| formula | space group | method | result |
|---|---|---|---|
| Fe3CoCr8O16 | P-4m2 | r2SCAN | largest atomic spin magnetic moment 3.590 μB |
| BaMgAg | P4/nmm | r2SCAN+rVV10 | density of states within about 0.2 eV of the Fermi energy 0.785 states/eV per atom |